DFT results

PBEsol gives tetragonal NbSi₄C₅ (space group I4̄) a cell volume per atom of 11.1 Å³/atom.
PBEsol gives tetragonal Tl₂SnTe (space group I4̄2d) a cell volume per atom of 38.3 Å³/atom.